Computed values

MgCdS2 (C2/m) by r²SCAN → energy separation between the two highest valence bands 0.27 eV
C₈H₂Ag₅N₅O₉ (P1̄, no. 2) by r²SCAN+rVV10 → energy separation between the two highest valence bands 0.01 eV
CdPd₂(PO₄)₂ (Fddd, no. 70) by r²SCAN → energy separation between the two highest valence bands 0.00 eV
NaErP₄O₁₂ (P2₁/c, no. 14) by r²SCAN → energy separation between the two highest valence bands 0.00 eV
Na₂PSe₂S (C2/m, no. 12) by r²SCAN+rVV10 → energy separation between the two highest valence bands 0.33 eV
Ga3AlBr6 (Cmc21) by r²SCAN+rVV10 → energy separation between the two highest valence bands 0.00 eV
CsYCdCl₆ (P312, no. 149) by r²SCAN+rVV10 → energy separation between the two highest valence bands 0.00 eV
SrAl₂As₂ (P6₃/mmc, no. 194) by r²SCAN → energy separation between the two highest valence bands 1.25 eV
NH₄ZrSnF₇ (Pmna, no. 53) by r²SCAN → energy separation between the two highest valence bands 0.00 eV
RbGaAl2Cl8 (R-3) by r²SCAN+rVV10 → energy separation between the two highest valence bands 0.89 eV
C8H17NO2 (P21) by r²SCAN+rVV10 → energy separation between the two highest valence bands 0.00 eV
Ta3O7F (Cmmm) by r²SCAN → energy separation between the two highest valence bands 0.18 eV
SrGa2O4 (P21) by r²SCAN → energy separation between the two highest valence bands 0.00 eV
Fr₂NaLuI₆ (Fm3̄m, no. 225) by r²SCAN+rVV10 → energy separation between the two highest valence bands 0.00 eV
NbSbO₅ (C2/c, no. 15) by r²SCAN → energy separation between the two highest valence bands 0.31 eV
Zn3ScAlO6 (R3m) by r²SCAN → energy separation between the two highest valence bands 0.00 eV